Within GGA-PBEsol, the neutral Se vacancy in a sheet of La2SeSTe4 (32-atom cell) (remark: doubtful) is found to have a work function Φ of 4.5 eV. the MgHg3SeTe3 (11-20) surface (space group R3m) (6.8 Å film) was studied in r²SCAN+D4 (remark: doubtful: it includes the strain energy of another functional's geometry), where its specific surface energy equals 0.3 J m⁻². Within DFT-LDA, the PtCoGe (11-20) surface (space group P3m1) (8.1 Å film) (remark: doubtful: it includes the strain energy of another functional's geometry) is found to have a specific surface energy of 1.9 J m⁻². Within vdW-DF3-opt2, γ-CaSO4 (space group P6422) is found to have a computed widest band gap in the vicinity of the Fermi level of 5.457 eV and a computed HOMO-LUMO energy gap ΔEHL of 5.457 eV. The (010) surface of MnIr5 (space group Cmmm) (11.4 Å film) was studied in r²SCAN, where its computed VBM–CBM gap equals 0.0 eV. Within r²SCAN, a neutral Zr-on-W antisite defect in HfZrW2C4 (space group C2/m) (32-atom cell) is found to have an average outward displacement of the defect's nearest neighbors of 0.057 Å and a displacement d_max of the most displaced host atom of 0.067 Å. the CoPt (100) surface (space group P4/nmm) (10.7 Å film) was studied in MEAM (force field), where its specific surface energy equals 2.2 J m⁻². Within r²SCAN, the CuBiSF2 (110) surface (space group Cmcm) (11.0 Å film) is found to have a VBM depth below vacuum of 5.6 eV. Within GGA-PBEsol, the Ti2NbRu3 (110) surface (space group P4/mmm) (8.7 Å film) is found to have a work function Φ of 4.6 eV. Within r²SCAN+rVV10, the Ti2Pt3Cu3 (10-10) surface (space group R32) (10.1 Å film) (remark: doubtful: it includes the strain energy of another functional's geometry) is found to have a specific surface energy of 2.3 J m⁻². Bi incorporated on the Sn sublattice in a sheet of SnTeS4 (1 in 12) was studied in r²SCAN, where its largest local magnetic moment (spin contribution) equals 0.053 μB. Within WC, the Zr2PdGa (110) surface (space group P4/mmm) (10.7 Å film) (remark: doubtful: it includes the strain energy of another functional's geometry) is found to have a specific surface energy of 1.7 J m⁻². Within HLE17, SrSiO3 (space group Pna21) is found to have a computed lowest direct band-gap energy E_dir of 5.963 eV. Within mBEEF, La2Sc2N2O3 (space group Cm) (remark: doubtful: it includes the strain energy of another functional's geometry) is found to have an enthalpy of formation of -2.7 eV per atom. Within r²SCAN, the (001) surface of La2PdAl2 (space group C2/m) (9.2 Å film) is found to have a mean density of states in a window of roughly ±0.2 eV centred on EF of 0.973 states/eV per atom. Within PET-OMat-S+D3(BJ) (machine-learned potential), MgCd4Se5 (space group Cm) is found to have an atomic volume of 28 Å3/atom. Within GGA-PBEsol, a neutral In interstitial in Mg3Rh3In (space group R-3m) (28-atom cell) is found to have a mean density of states in a window of roughly ±0.4 eV centred on EF of 0.280 states/eV per atom. The (100) surface of Pt2AuAg8 (space group C2/m) (7.0 Å film) was studied in r²SCAN, where its specific surface energy equals 1.6 J m⁻². the BaZnO2 (100) surface (space group Pna21) (12.6 Å film) was studied in optB88-vdW (remark: doubtful: it includes the strain energy of another functional's geometry), where its specific surface energy equals 0.6 J m⁻². Se incorporated on the Br sublattice in Sr3AsClBr2 (space group P4/mmm) (1 in 8) was studied in r²SCAN, where its substitution energy E_sub equals 1.8 eV. The neutral W vacancy (site 1 of 5) in W5Mo3 (space group Pmm2) (32-atom cell) was studied in HSE, where its mean density of states in a window of roughly ±0.4 eV centred on EF equals 0.392 states/eV per atom. Within AM05, NbRu2Zn (space group Immm) is found to have a mean density of states in a window of roughly ±0.4 eV centred on EF of 0.825 states/eV per atom. Rb2CaZn2S4 (space group C2/m) was studied in SevenNet-0 (machine-learned potential), where its shear modulus (VRH average) equals 14.10 GPa, its Young's modulus E in the Hill approximation equals 36.11 GPa, its ω_max(Γ) of the simulation cell equals 282.7 1/cm, its Hill-averaged Poisson ratio equals 0.281, its vL (polycrystal) equals 3.716 km/s and its isotropic aggregate VS equals 2.051 km/s. Within GGA-PBEsol, the ZrWCoSi2 (100) surface (space group I-4m2) (5.6 Å film) is found to have a work function Φ of 4.5 eV.